First-principles data

- Nb<sub>4</sub>NiAs (P4/mcc), Ta atom occupying a Nb lattice site, 1-in-16 replacement: r2SCAN+rVV10 density of electronic states g(E) within roughly 0.4 eV on either side of the Fermi level 0.794 states/eV per atom
- FeIr<sub>3</sub> (Pm-3m), Mo atom occupying a Fe lattice site, 1-in-8 replacement: r2SCAN-L density of electronic states g(E) within roughly 0.4 eV on either side of the Fermi level 0.974 states/eV per atom, spin polarisation of the electronic states near the Fermi level 19.93 %, total magnetic moment per cell 24.66 μ_B, largest atomic spin magnetic moment 2.989 μ_B